α-cristobalite SiO<sub>2</sub>(101) surface with 4.9 single silanols/nm², etch step (*O)Si(OH)3 + HCOOH(g) → *OH + Si(OCHO)(OH)3(g) (HCOOH breaking the last Si-O back bond; once the site has reacted with 2 H2O), A<sub>cell</sub> = 1.63 nm²; r²SCAN+rVV10 (remark: charges from the smooth valence density); transition-state Bader charge q of the reacting silicon atom: 3.21 e; transition-state Bader charge q of the reacting hydrogen atom: 0.71 e